| Compound | Space group | Functional | Result |
|---|---|---|---|
| CuAl3 | P4/mmm | EAM (force field) | Voigt–Reuss–Hill shear modulus 34.69 GPa; Hill-averaged Young's modulus 92.79 GPa; relative energy E_rel (reference: C2/m structure) 17.40 meV per atom; ν_VRH 0.338; longitudinal wave velocity of the polycrystalline aggregate 6.054 km/s; transverse wave speed cT in a polycrystalline solid 2.998 km/s |
| NaScSn2O6 | C2/m | MACE-MPA-0 (machine-learned potential) | Voigt–Reuss–Hill shear modulus 38.91 GPa; Hill-averaged Young's modulus 95.44 GPa; ν_VRH 0.227; longitudinal wave velocity of the polycrystalline aggregate 4.933 km/s; transverse wave speed cT in a polycrystalline solid 2.933 km/s; elastic Debye temperature θD 394.4 K |
| CoNiB2 | P4/mmm | MACE-MPA-0 (machine-learned potential) | Voigt–Reuss–Hill shear modulus 133.1 GPa; Hill-averaged Young's modulus 355.9 GPa; elastic constant C11 532.2 GPa; elastic constant C12 274.9 GPa; elastic constant C13 281.5 GPa; elastic constant C33 536.9 GPa |
| V10Sn3Si3 | P-62m | SevenNet-0 (machine-learned potential) | Voigt–Reuss–Hill shear modulus 48.32 GPa; Hill-averaged Young's modulus 130.5 GPa; elastic constant C11 242.8 GPa; elastic constant C12 161.0 GPa; elastic constant C13 84.70 GPa; elastic constant C33 194.2 GPa |